DFT results

corundum-type In2O3 (R-3c) was studied in revPBE, where its energy relative to the Ia-3 phase equals 36.60 meV per atom.

Within DFT-PBE, hexagonal yttrium oxide (P-3m1) (remark: doubtful: it includes the strain energy of another functional's geometry) is found to have an energy relative to the Ia-3 phase of 73.10 meV per atom.